1. orthorhombic molybdenum indium oxide (MoInO$_4$) (space group Cmmm), (010) surface plane, 10.2 Å film: GAM largest spin moment on one atom 0.977 μB
2. Hf2TaSi2 (space group P4/mbm): PBEsol density of states within about 0.2 eV of the Fermi level 0.375 states/eV per atom, shear modulus (Hill average) 119.4 GPa, Young's modulus (Hill average) 291.9 GPa, elastic constant C11 354.7 GPa, elastic constant C12 88.56 GPa, elastic constant C13 114.8 GPa
3. monoclinic intermetallic PdAu$_2$Sn$_4$ (space group C2/m), (010) surface plane, 4.2 Å film: vdW-DF3-opt2 (remark: doubtful: it includes the strain energy of another functional's geometry) surface energy 0.78 J/m2
4. TiV2, (10-10) film, about 13 Å thick, with Ta for the outermost V: HSEsol density of states within about 0.2 eV of the Fermi level 1.080 states/eV per atom